Simulation summary

Calculations on MoRuGe (space group P-6m2) with DFT-r2SCAN yield an E_f of -0.1 eV atom⁻¹.